formula; space group; system; theory; result
NaBaBi(BO3)2; No. 148; -; r2SCAN+rVV10; "ρ 5.46 g cm⁻³; cohesive energy Ec 5.61 eV atom⁻¹"
Cs5AsS4; Cmc21; -; HSE06+D3; ΔEf -1.09 eV atom⁻¹
KNO3 (10-14); No. 167; -; r2SCAN+rVV10; surface energy γ 0.07 J m-2
Rb2CuVSe4; Fddd; -; HSE06; theoretical Eg^dir 2.20 eV
Cs4TeO5 (110); No. 79; -; r²SCAN; surface energy γ 0.24 J m-2
SrY2Se4; No. 62; -; r2SCAN+rVV10; volume 27.5 Å3/atom
CsNaSr6Nb16O32; No. 6; -; r²SCAN; volume 13.9 Å3/atom
Hf8O15F2; No. 2; -; r²SCAN; compression modulus 166 GPa
KNbO3 (100); No. 221; -; r²SCAN; surface energy γ 1.00 J m-2
TiNiAu (110); No. 129; no spin; r2SCAN+rVV10; surface energy γ 1.91 J m-2
MgHg2Cd2Se5; I-4m2; -; r2SCAN+rVV10; "hydrogenic donor ionization energy ED 5.5 meV; donor Bohr radius 97.4 Å; static dielectric constant for point-charge screening 13.5"
Ga15TcON15; No. 8; -; HSEsol; volume 11.4 Å3/atom